DFT results

Formula, Space group, Theory, Remark, Calculated direct gap Eg^dir [eV], experimental value
orthorhombic GeS2, Fdd2, PBE0, it relaxed far from the starting structure, 4.34, -
rock-salt RbI, -, revPBE+D3, -, 4.14, band gap 6.1 eV (rocksalt)